First-principles data

| Crystal | Case | Functional | Remark | Result |
|---|---|---|---|---|
| gaseous nBuOH⁺ | doublet, rearranged, cation of: 1-butanol | ωB97X-D3(BJ) | - | smallest C–H separation 1.096 angstrom; shortest C-C distance 1.487 Å; smallest C–O separation 1.518 angstrom; smallest O–H separation 0.977 angstrom |
| gaseous Me2SO2⁻ | doublet, in loosely held pieces, anion of: dimethyl sulfone | ωB97X-D3(BJ) | the ion is at best metastable | smallest C–H separation 1.083 angstrom; smallest S–C separation 1.834 angstrom; smallest S–O separation 1.497 angstrom |
| gaseous CH3CH(CH3)NH2 | - | PBE0-D3(BJ) | - | minimum C–H bond length 1.090 angstrom; longest carbon-hydrogen bond length 1.10 angstrom; C-C distance 1.52 Å; C-N bond length 1.46 angstrom; N-H bond length 1.01 angstrom |
| gaseous cyclo[CH2CH2CH2CHCH] | - | PBE0-D3(BJ) | - | minimum C–H bond length 1.080 angstrom; longest carbon-hydrogen bond length 1.10 angstrom; shortest C-C distance 1.330 angstrom; longest carbon-carbon bond length 1.54 angstrom |